compound  space group  case  method  result
RhNi₄  I4/m  -  PET-OMat-S (machine-learned potential)  formation energy from the elements 0.01 eV/atom
FeCo₁₁Ni₃Cu₃  P31m  middle pair  r2SCAN  a 4.292 angstrom; c 24.46 angstrom; closest separation of the Fe atom pair 3.970 angstrom
W₄Te₇S  Pm  -  rVV10  formation energy from the elements -0.06 eV/atom
Ca₃Ir₂Zn₃  Cmcm  -  PBEsol  bulk elastic modulus 60 GPa